Within revTPSS, Fr2RbH3 (I4/mmm, No. 139) (-3% equibiaxial strain in (100), other strain components zero) is found to have a theoretical E_g^dir of 2.517 eV. Within PBEsol+D3, In3Al2P5 (I-4m2, No. 119) is found to have a reciprocal of the direction-averaged inverse hole effective mass of 0.231 m0. ZrMo2Si6 (C222) was studied in WC, where its mean atomic volume equals 14.3 Å^3/atom. Au2CuPS4 (I-4, No. 82) was studied in hybrid DFT (HSE06), where its conduction-band effective mass equals 0.18 m0.